{"compound": "SrCeCuO4", "space_group": "I4mm, #107", "method": "rVV10", "remark": "doubtful", "N(E) within ~0.2 eV of EF [states/eV per atom]": 0.568}